DFT results

* tetragonal Na2CuBiF6 (P4/mmm): GGA-PBEsol mean atomic volume 17.5 Å^3/atom
* GeSiO4 (P2/c), +1% biaxial strain in the (001) plane: GGA-PBE mean atomic volume 8.8 Å^3/atom
* H2TeO4 (P212121), -1.5% biaxial strain in the (001) plane: MACE-MPA-0+D3(BJ) (machine-learned potential) mean atomic volume 11.9 Å^3/atom
* trigonal NbSiC2 (P3m1), -2% biaxial strain in the (0001) plane: GGA-PBE mean atomic volume 12.0 Å^3/atom